Formula	Symmetry	Case	Functional	Remark	Result
BiAuO2	C2/m	neutral Bi antisite on the Au site (Bi_{Au}) (site 2 of 2), simulation box of 32 atoms	HSE06	-	theoretical largest gap near EF 0.597 eV; theoretical E_gap (HOMO-LUMO) 0.376 eV; total spin magnetic moment of the cell 2 Bohr magnetons
Zr2TiCN2	P3m1	Ta substituting for Zr (next to 3 C and 3 N), 1 in 8	r2SCAN	-	substitution energy E_sub 1.14 eV
Ni3PdCaB	P6/mmm	Al-on-B substitution (Al_{B}), 1/6 substitution	r2SCAN	-	D(E) averaged from about 0.4 eV below to about 0.4 eV above EF 0.544 states/eV per atom
Zn3Se2Te(010) surface	Cc	18.4 Å thick film	PBEsol	-	electron affinity (EA) 3.96 eV
TaHf2Mg3N6	C2/m	-	r2SCAN	-	atomic volume 10.9 Å³ per atom
AlB2-type YbB2	-	O-on-B substitution (O_{B}), 1/36 substitution	MACE-MPA-0 (machine-learned potential)	doubtful: it relaxed to a cell whose proportions differ from the given one's by over 8%	substitution energy E_sub -2.93 eV
Pt5Co	P-62m	Au-on-Pt substitution (Au_{Pt}) (next to 2 Co and 10 Pt), 1/30 substitution	optPBE-vdW	doubtful	total spin magnetic moment of the cell 23.42 Bohr magnetons
Sc4As3Se	Cmmm	neutral As vacancy defect (Vac_{As}) (site 2 of 2), 32 atoms per supercell, pure elements as reference	PBEsol	-	E_f 3.31 eV
FePt3	P4/mmm	Re substituting for Fe, 1 in 8	TASK	-	D(E) averaged from about 0.4 eV below to about 0.4 eV above EF 0.705 states/eV per atom; spin polarization near the Fermi level -8.75 %; total spin magnetic moment of the cell 4.799 Bohr magnetons; largest atomic spin magnetic moment 3.706 Bohr magnetons
Nb5Mn4Ru	P4/mmm	-	HSE06	-	theoretical band-gap energy 0.00 eV
GaFeMn(110) surface	I4mm	9.2 Å thick film	r2SCAN	-	net magnetic moment μ 2.20 Bohr magnetons per atom
Zr2Nb2WC5	Cm	neutral Zr vacancy (site 1 of 2), 30-atom cell, from the pure elements	MACE-MPA-0 (machine-learned potential)	-	E_f 5.88 eV
Rh8Ir(001) surface	I4/mmm	5.7 Å thick film	PBEsol+DMFT	-	theoretical band-gap energy 0.00 eV
CrRaS2	-	(001)-oriented slab, thickness ≈ 9 Å, indices referred to the ordered cell, Te substituted for the outermost S	r2SCAN	-	net magnetic moment μ 1.00 Bohr magnetons per atom
Ga2Ag2STe3	C2	Sb-on-Te substitution (Sb_{Te}) (site 1 of 2), 1/12 substitution	PBEsol	-	substitution energy E_sub 1.02 eV
Sb2STe2	P2/m	ultrathin sheet, 2 ML	LDA	-	electron affinity (EA) 5.01 eV